First-principles data

Cs1 I3 Pb1 [Cmcm], (001) plane strained biaxially by +1.6%, remaining dimensions unchanged | DFT-HSE06 | calculated smallest direct gap: 3.139 eV | median ħω of optical transitions: 5.445 eV